DFT results

Calculations on a surface Ti atom (bonded to 5 N and H; 0.1 Å below the adsorbate-free surface's top heavy atom) beside the adsorbed product of the step Si2H6 → SiH3* + SiH3* on clean (100) surface of TiN (coverage 0.86 per nm²) with r²SCAN ΔSCF on r²SCAN+rVV10 geometries (remark: its lab check passed, but had no case like this; its calibration, in a metal, may not carry over; the product may have lower forms) yield a Ti 2p3/2 core-level binding energy (CLBE, Fermi-level reference, aligned to one measured peak) of 454.68 eV.

Calculations on a Ti atom (in C12H21O2Ti; bonded to 2 O and 5 C, and to O of the surface) of the adsorbed product of the step O-H* + Ti(C5Me5)(OMe)3 → O-Ti(C5Me5)(OMe)2* + MeOH on hydroxylated anatase TiO2 (001) facet with 4.7 singly coordinated OH groups per nm² (coverage 0.78 per nm²) with HSE06 ΔSCF on r²SCAN+rVV10 geometries (remark: its lab check passed, but had no case like this; the real surface's full reconstruction is left out; its calibration, in a metal, may not carry over; the product may have lower forms; less sure for a transition metal in a compound) yield a BE(Ti 2p3/2) relative to E_vac of the surface prior to adsorption (single-line experimental calibration) of 461.96 eV.

With PBEsol ΔSCF on r²SCAN+rVV10 geometries, we obtain for a surface Ti atom (bonded to 8 Si, and to F of the adsorbate; 0.2 Å above the adsorbate-free surface's top heavy atom; one of 2 alike) beside reacted SF4 (split into S (on Si and Ti), 3 × F (on Ti) and F (on Si and Ti)) on bare C54-TiSi2(001) (coverage 0.64 per nm²) (remark: its lab check passed, but had no case like this; the thin slab distorts; the surface is metastable, as it has a lower form; its calibration, in a metal, may not carry over; other products may be lower) a Ti 2p3/2 core-level binding energy (CLBE, Fermi-level reference, aligned to one measured peak) of 454.42 eV.